HSE06 (partly with r2SCAN force constants) + T-matrix predicts that a Ni substitutional (NiC) in cubic diamond (carbon) (q = -1, 3 unpaired spins) (remark: not checked against measurements; leaves out scattering by the defect's spin or reorientation; from a small supercell, whose images affect the defect strongly) has a resonant phonon-scattering frequency of 8.1 THz. r2SCAN+rVV10 gives a coherent epitaxial Co film on Mo(110) (3 monolayers) a work function of 4.37 eV, a shortest distance from the first layer to substrate Mo of 2.57 Å, a Bader charge per atom of the first layer of -0.13 e, a magnitude of the top layer's Hirshfeld spin moment per atom of 2.03 μB and a top layer's d-band centre relative to the Fermi level of -1.70 eV.